Crystal; Space group; System; Method; Remark; Result
alpha-quartz SiO2; P3221; Sn on Si's site next to interstitial F, charge 0, spin 1/2, about C1 symmetry, nucleus: F with 1 Sn at 2.02 Å and 1 O at 2.06 Å, part of the defect, 2.06 Å from the atom with the most spin; hybrid DFT (HSE06); "HSE06, which gave the structure, may spread the hole too far; in a test radical the isotropic part was over 25% off the all-electron value"; "¹⁹F isotropic hfc constant 279 MHz; anisotropic ¹⁹F hyperfine constant b (A∥ = a + 2b) 518 MHz"
monoclinic zirconia; -; F–H complex (F_O–Hᵢ), charge +1, spin 1/2, on the O site with 3 Zr at a mean 2.09 Å, about C1 symmetry, nucleus: F with 3 Zr at 2.21 to 2.29 Å, 1 H at 2.31 Å and 1 O at 2.49 Å, part of the defect, 2.23 Å from the atom with the most spin; PBEsol on HSE06 geometries; "this charge is never the stable one; in a test radical the isotropic part was over 25% off the all-electron value"; "¹⁹F isotropic hfc constant -2.21 MHz; anisotropic ¹⁹F hyperfine constant b (A∥ = a + 2b) 3.23 MHz"
4H-silicon carbide; -; F–O complex (F_C–Oᵢ), 4H polytype, charge 0, spin 1/2, on the quasi-cubic site of C, about Cs symmetry, nucleus: F with 2 Si at 1.77 Å, part of the defect, 1.77 Å from the atom with the most spin; DD-PBE0 on HSE06 geometries; probably depends on the cell's size; "¹⁹F isotropic hfc constant 548 MHz; anisotropic ¹⁹F hyperfine constant b (A∥ = a + 2b) 10.4 MHz; spin density integrated over the atom's Voronoi cell 0.019 electrons"